Crystal	Case	Method	Smallest interatomic distance between non-bonded adsorbate C and surface Br atoms [Å]	Largest C-O bond length change, adsorbed minus free molecule [Å]
CO on the Si(100)-(2×1):Br surface, one Br on every dimer atom	coverage 0.85 per nm², intact	r2SCAN+rVV10	3.55	0.000